Computed values

Q: What does r2SCAN+rVV10 give for monoclinic Ba₈Bi₄O₁₇ (010) (space group Cm)?
A: The surface energy is 0.91 J/m2.

Task: estimate the r2SCAN result for tetragonal Nb₂Al (110) (space group P4₂/mnm).
Answer: surface energy 2.28 J/m2

Task: estimate the r2SCAN+rVV10 result for tetragonal ordered Mg₀.₈Cd₀.₂Te (210) (space group I4̄).
Answer: surface energy 0.45 J/m2

Task: estimate the r2SCAN+rVV10 result for hexagonal Sc₄TaN₅ (101̄7) (space group P6₃/mmc).
Answer: surface energy 2.81 J/m2